Calculated properties

With r2SCAN, we obtain for a Zn atom (bonded to 4 O; 2.50 Å from the defect) at interstitial H (charge -1; as a hydroxyl; nearest metals Zn at 2.3 Å, Zn at 2.5 Å, Zn at 2.5 Å, Zn at 2.5 Å and In at 2.8 Å) in amorphous In-Zn mixed oxide with a molar In-to-Zn ratio of 1:5 (remark: such values missed their lab check; a learned potential made the glass; it may ionize in a larger cell; metals trap two of the electrons, and in HSE06 such forms are almost never as stable as charge +1; includes a lasting rearrangement of the glass; the sign means little, as η is near 1) a ⁶⁷Zn quadrupole coupling constant (C_Q) of 21.4 MHz and a η$_Q$ of 0.94.
Calculations on a Zn atom (bonded to 3 O; to 4 O without the defect; 2.47 Å from the defect) at an O vacancy (charge 0; the missing O was bonded to 4 Zn; nearest metals Zn at 1.5 Å, Zn at 1.8 Å, Zn at 1.9 Å, Zn at 2.5 Å and Zn at 3.3 Å) in amorphous Ga-Zn mixed oxide with a molar Ga-to-Zn ratio of 1:5 with LAK on r²SCAN geometries (remark: such values missed their lab check; a learned potential made the glass) yield a ⁶⁷Zn quadrupole coupling constant (C_Q) of 44.2 MHz.
With LAK on r²SCAN geometries, we obtain for a Zn atom (bonded to 4 O at 1.93 to 2.04 Å) in amorphous Ga-Zn mixed oxide with a molar Ga-to-Zn ratio of 1:2 (defect-free, quenched sample 5) (remark: such values missed their lab check; a learned potential made the glass; the sign means little, as η is near 1) a ⁶⁷Zn quadrupole coupling constant (C_Q) of 14.5 MHz.
Calculations on a Zn atom (bonded to 3 O and 1 H; to 4 O without the defect; 1.71 Å from the defect) at interstitial H (charge -1; as H on metal; nearest metals Zn at 1.6 Å, Zn at 1.7 Å, In at 2.8 Å, Zn at 2.8 Å and Zn at 3.3 Å) in amorphous In-Zn mixed oxide with a molar In-to-Zn ratio of 1:2 with HSE06 on r²SCAN geometries (remark: such values missed their lab check; a learned potential made the glass; usually not the lowest form at this charge) yield a ⁶⁷Zn quadrupole coupling constant (C_Q) of 23.1 MHz.
Calculations on a Zn atom (bonded to 4 O at 1.96 to 2.07 Å) in amorphous multicomponent oxide with In, Ga and Zn cations in a mole ratio of 2:1:3 (defect-free, quenched sample 3) with r²SCAN with semicore states (remark: such values missed their lab check; a learned potential made the glass) yield a ⁶⁷Zn quadrupole coupling constant (C_Q) of 19.4 MHz.